Computed values

Within HSE06 ΔSCF on r²SCAN+rVV10 geometries, a C atom (bonded to 2 H, C and Zn) of intact adsorbed ZnEt2 on amorphous HfO2 with 6.7 F per nm² (coverage 0.84 per nm²) (remark: not checked against measurements; one small patch, and a learned potential made the glass; the surface is metastable, as it has a lower form; a bond of the surface opens) is found to have a C 1s XPS binding-energy shift relative to C bonded to 2 H, C and Zn in gas-phase DEZn of -0.26 eV.
Within HSE06 ΔSCF on r²SCAN+rVV10 geometries, a C atom (bonded to 2 O and C) of intact adsorbed acetic acid on bare non-crystalline Al2O3 (θ = 0.90 nm⁻²) (remark: not checked against measurements; one small patch, and a learned potential made the glass; at best metastable, as a reacted form is lower; less sure, as electrons probably drifted into a level that the hole pulls down) is found to have a chemical shift ΔEb of the carbon 1s binding energy relative to carbon bonded to 2 oxygen atoms and to carbon in AcOH vapour of 0.72 eV.
A C atom (in C7H12HfNO2; bonded to H, 2 C and Hf; one of 5 alike) of the adsorbed product of the step O-Hf(C5H5)(NMe2)2* + H2O2 → O-Hf(C5H5)(NMe2)(OOH)* + HNMe2 (earlier: HfCp(NMe2)3 binds at O-H and loses NMe2 as HNMe2) on α-cristobalite SiO2(101) with 4.9 single silanols per nm² (coverage 0.61 per nm²) was studied in HSE06 ΔSCF on r²SCAN+rVV10 geometries (remark: not checked against measurements; the product may have lower forms), where its C 1s binding energy shift relative to C bonded to H, 2 C and Hf in gas-phase HfCp(NMe2)3 equals 0.04 eV.
Within r²SCAN ΔSCF, the (C_B–C_N) defect complex in h-boron nitride (P6_3/mmc) (at the measured lattice, charge 0, atom: C with 1 C at 1.37 Å and 2 B at 1.50 Å, part of the defect) (remark: such values missed their lab check) is found to have a C 1s XPS chemical shift vs. C on the N site (q = -1) of 2.88 eV, an initial-state contribution to the C 1s core-level shift relative to substitutional C on the N site in charge state -1 of 2.88 eV and a C 1s XPS shift due to final-state effects (referenced to carbon substituting for nitrogen in the -1 charge state) of 0.00 eV.